crystal	symmetry	case	theory	remark	result
baddeleyite-type hafnium dioxide	-	complex formed by a substitutional S impurity at the O site and a substitutional Y impurity at the Hf site, defect charge +3, O site with CN = 3, host d(O–Hf) = 2.04–2.14 Å	r2SCAN meta-GGA	such values missed their lab check	defect-induced change in the 1s binding energy of one oxygen atom 3.2 Å from the center of the defect (initial-state model, relative to the perfect crystal) 0.44 eV; initial-state O 1s ΔBE referenced to the defect-free host (1 atom, distance to defect center 3.3 Å, algebraic minimum over 2 nonequivalent sites at that distance) 0.66 eV; initial-state ΔE_B(O 1s) w.r.t. perfect crystal (one atom at r = 3.3 Å from defect center, higher-valued of 2 site types at this r) 0.93 eV; defect-induced change in the 1s binding energy of one oxygen atom 3.4 Å from the center of the defect (initial-state model, relative to the perfect crystal) 0.70 eV; defect-induced change in the 1s binding energy of one oxygen atom 3.8 Å from the center of the defect (initial-state model, relative to the perfect crystal) 0.42 eV; defect-induced change in the 1s binding energy of one oxygen atom 4.3 Å from the center of the defect (initial-state model, relative to the perfect crystal) 0.82 eV
monoclinic zirconium oxide	#14	complex formed by a substitutional N impurity at the O site and a substitutional Sr impurity at the Zr site, defect charge +3, O site with CN = 3, host d(O–Zr) = 2.05–2.16 Å	r2SCAN meta-GGA	such values missed their lab check	defect-induced change in the 1s binding energy of one oxygen atom 3.2 Å from the center of the defect (initial-state model, relative to the perfect crystal) 0.09 eV; defect-induced change in the 1s binding energy of one oxygen atom 3.3 Å from the center of the defect (initial-state model, relative to the perfect crystal) 1.23 eV; defect-induced change in the 1s binding energy of one oxygen atom 3.6 Å from the center of the defect (initial-state model, relative to the perfect crystal) 0.71 eV; initial-state O 1s ΔBE referenced to the defect-free host (1 atom, distance to defect center 4.2 Å, algebraic minimum over 2 nonequivalent sites at that distance) 0.37 eV; initial-state ΔE_B(O 1s) w.r.t. perfect crystal (one atom at r = 4.2 Å from defect center, higher-valued of 2 site types at this r) 0.54 eV; defect-induced change in the 1s binding energy of one oxygen atom 4.7 Å from the center of the defect (initial-state model, relative to the perfect crystal) 0.92 eV